Compound	Symmetry	Case	Functional	Remark	Result
Mn2 Ni4 Pd1 Pt1	Pmm2, no. 25	-	DFT (LDA)	-	density of states N(E) averaged over approximately EF ± 0.2 eV 1.136 states/eV per atom; spin polarization near the Fermi level 14.43 %; largest local spin magnetic moment μ_spin 3.437 μ_B
Ag7 Au1 In1 Sb1	Pm, no. 6	-	vdW-DF-C09	doubtful	density of states N(E) averaged over approximately EF ± 0.2 eV 0.292 states/eV per atom
CsCl-type AuZn	-	+4.5% [001]/[110] shear strain	DFT-PBE	-	density of states N(E) averaged over approximately EF ± 0.2 eV 0.242 states/eV per atom; ⟨vF⟩ 14.96 10⁵ m/s; strain energy Es 4.998 meV/atom; shear stress σs 2.171 GPa
BaPt5	P6/mmm	-	LAK	-	density of states N(E) averaged over approximately EF ± 0.2 eV 0.624 states/eV per atom
L12 YAl3	Pm-3m	-	DFT (LDA)	-	density of states N(E) averaged over approximately EF ± 0.2 eV 0.296 states/eV per atom; Voigt–Reuss–Hill shear modulus 67.94 GPa; E_Hill 160.8 GPa; single-crystal elastic constant C11 172.1 GPa; single-crystal elastic constant C12 40.97 GPa; single-crystal elastic constant C44 69.56 GPa
Al1 Cd1	Fd-3m, no. 227	-	revPBE	doubtful	density of states N(E) averaged over approximately EF ± 0.2 eV 0.375 states/eV per atom
ordered CrW0.5Mo0.5N2	Cm, no. 8	+2.4% (100) biaxial strain	LAK	-	density of states N(E) averaged over approximately EF ± 0.2 eV 0.569 states/eV per atom; mean in-plane normal stress in the tension-positive convention 11.95 GPa
Ge1 P1 Sb1 Zn2	P4mm, no. 99	-	LDA (VWN)	-	density of states N(E) averaged over approximately EF ± 0.2 eV 0.336 states/eV per atom
As1 Cl1 V1	-	2D sheet	DFT (r2SCAN)	doubtful	density of states N(E) averaged over approximately EF ± 0.2 eV 0.359 states/eV per atom; spin polarization near the Fermi level 9.93 %
D022 TaAl3	-	under uniaxial strain of +1% in the [110] direction	DFT (LDA)	-	density of states N(E) averaged over approximately EF ± 0.2 eV 0.148 states/eV per atom; strain energy Es 1.547 meV/atom; uniaxial stress (tension positive) 3.120 GPa
Ag2 Si2 Sr1	I4/mmm, no. 139	-	DFT-PBEsol	-	density of states N(E) averaged over approximately EF ± 0.2 eV 0.295 states/eV per atom
As2 La1 Pd2	P4/mmm, no. 123	-	DFT (LDA)	-	density of states N(E) averaged over approximately EF ± 0.2 eV 0.383 states/eV per atom